Calculated properties

| Crystal | Space group | System | Method | Remark | Result |
|---|---|---|---|---|---|
| La₃Co₂In₄ | P3 | Zn_In center (next to 3 In and 6 La), 1 of 12 replaced | r2SCAN+SOC | doubtful: a reported test of magnetic order or of stability may not show what is said of it | DOS near E_F (about ±0.4 eV) 0.779 states/eV per atom |
| Ta₂CrFe₃ | R3̄m | vanadium replacing chromium, 1 of 4 replaced | SOGGA | - | DOS near E_F (about ±0.4 eV) 1.263 states/eV per atom; spin polarisation near the Fermi level -11.41 %; M_tot per cell 5.988 Bohr magnetons; maximum local spin moment 0.613 Bohr magnetons |
| triclinic CuWO₄ | - | Sc_W center, 1 of 4 replaced | PBEsol | not the ground state; doubtful: the moment doesn't fit the electron count, so bands are partly filled on this k-mesh | DOS near E_F (about ±0.4 eV) 0.319 states/eV per atom; spin polarisation near the Fermi level -13.29 %; M_tot per cell 2.24 Bohr magnetons; maximum local spin moment 0.765 Bohr magnetons |
| rhombohedral LaCuO₃ | - | As_Cu center, x_As = 25% | r2SCAN+SOC | - | DOS near E_F (about ±0.4 eV) 0.245 states/eV per atom |
| Ni₇Cu₅ | Pmm2 | Pt_Ni center (site 3 of 5), 1 of 21 replaced | PBEsol | - | DOS near E_F (about ±0.4 eV) 1.227 states/eV per atom; spin polarisation near the Fermi level -33.52 %; M_tot per cell 7.068 Bohr magnetons; maximum local spin moment 0.445 Bohr magnetons |
| La₂PdZnAs₂O₂ | P4̄m2 | - | r2SCAN+rVV10+SOC | - | DOS near E_F (about ±0.4 eV) 0.376 states/eV per atom |
| Ca₃AlO | Pm3̄m | - | SOGGA | - | DOS near E_F (about ±0.4 eV) 0.547 states/eV per atom |
| Ir₂ZnGa | Fm3̄m | - | PBEsol | doubtful | DOS near E_F (about ±0.4 eV) 0.319 states/eV per atom |
| WMo₃N₂ | P4̄m2 | - | HSE12s | - | DOS near E_F (about ±0.4 eV) 0.518 states/eV per atom |
| Ba₂CuO₂ClBr | Fmm2 | - | mTASK | - | DOS near E_F (about ±0.4 eV) 0.130 states/eV per atom |
| PdAu₂In | P4/mmm | Vac_Pd× center, 32-atom supercell | HISS | - | DOS near E_F (about ±0.4 eV) 0.300 states/eV per atom |
| Cu3Ru3Ir2 | P-3m1 | - | vdW-DF-cx | - | DOS near E_F (about ±0.4 eV) 0.843 states/eV per atom |
| BaRh6Ge4 | P-6m2 | neutral Ba-on-Rh antisite (5-fold site), 33-atom cell | r²SCAN | - | DOS near E_F (about ±0.4 eV) 0.418 states/eV per atom |
| CaRhGeSi2 | I4mm | - | LDA | - | DOS near E_F (about ±0.4 eV) 0.376 states/eV per atom |
| TiRuSi | Pnma | - | LDA | - | DOS near E_F (about ±0.4 eV) 0.600 states/eV per atom |
| Pd₈InSn₂ | Immm | Pd_Sn× center, 33-atom supercell | rev-vdW-DF2 | - | DOS near E_F (about ±0.4 eV) 0.478 states/eV per atom |
| Ba₂CaPt₇B₂ | C2/m | Vac_Pt× center (12-fold site), 36-atom supercell | HSE12s | - | DOS near E_F (about ±0.4 eV) 0.207 states/eV per atom |
| Y₂ZrPd₉ | P4/mmm | In_Pd center (site 4 of 4), 1 of 18 replaced | PBEsol | - | DOS near E_F (about ±0.4 eV) 0.183 states/eV per atom |
| Fe3Pt | Pm-3n | Au substituting for Pt, 1 in 8 | LDA | - | DOS near E_F (about ±0.4 eV) 1.097 states/eV per atom; spin polarisation near the Fermi level -34.61 %; M_tot per cell 64.76 Bohr magnetons; maximum local spin moment 2.555 Bohr magnetons |
| Nb2W2Se7Te | P1 | As substituting for Se (site 3 of 7), 1 in 14 | HSE03 | - | DOS near E_F (about ±0.4 eV) 0.373 states/eV per atom |
| BaCaMg | C2/m | Pb substituting for Mg, 1 in 12 | SG4 | doubtful: the average over energy may be far from the value at the Fermi level itself, and can even change the other way | DOS near E_F (about ±0.4 eV) 1.202 states/eV per atom |
| In₂Sb₂Se₃Te₃ | P1 | Bi_Te center (site 3 of 3), 1 of 9 replaced | LDA | - | DOS near E_F (about ±0.4 eV) 0.313 states/eV per atom |
| La₅AuSn₂ | Pbam | - | PBEsol | - | DOS near E_F (about ±0.4 eV) 1.035 states/eV per atom |
| Sn₂Si₄C₃Ge₃ | P1 | - | r2SCAN+SOC | - | DOS near E_F (about ±0.4 eV) 0.178 states/eV per atom |
| BaCu₂In | R3̄m | Vac_Cu× center, 32-atom supercell | r²SCAN | - | DOS near E_F (about ±0.4 eV) 0.528 states/eV per atom |
| VNi2Ga | I4/mmm | W substituting for V, 1 in 8 | HSE06 | doubtful: it relaxed to a cell whose proportions differ from the given one's by over 8% | DOS near E_F (about ±0.4 eV) 0.440 states/eV per atom |
| Hf8CN5 | Cm | - | r²SCAN | - | DOS near E_F (about ±0.4 eV) 0.449 states/eV per atom |
| Co25Pb2 | I4/mmm | middle pair | PBEsol | - | DOS near E_F (about ±0.4 eV) 1.050 states/eV per atom; spin polarisation near the Fermi level -55.08 %; maximum local spin moment 1.710 Bohr magnetons |
| CuNi₂Ag₃Al₂ | Pmm2 | - | r²SCAN | - | DOS near E_F (about ±0.4 eV) 0.406 states/eV per atom; enthalpy of mixing ΔH_mix from the Pmm2 end members Cu₃Ag₃Al₂ and Ni₃Ag₃Al₂ -9.231 meV/atom |
| CaAg₃Ga₃ | P2₁/m | - | HSE06 | - | DOS near E_F (about ±0.4 eV) 0.314 states/eV per atom |
| Pd2Sn4Sb | R-3m | - | MS-PBEl | - | DOS near E_F (about ±0.4 eV) 0.462 states/eV per atom |
| BaSr₂AlO | Pmmm | - | TASK | - | DOS near E_F (about ±0.4 eV) 0.632 states/eV per atom |